Calculated properties

(100)-oriented MoP2 surface in C2/m, #12, slab thickness = 11.1 Å by GGA-PBE → mean nearest-neighbour (NN) spacing 2.414 Å, extent of the slab's atomic coordinates along the surface normal 9.383 Å, shortest interatomic contact 2.253 Å
In2SeS in P3m1, sheet, 3 layers by PBE+D3(BJ) → mean nearest-neighbour (NN) spacing 2.598 Å, vertical height h between the lowest and highest atoms 21.61 Å, mean layer spacing 8.165 Å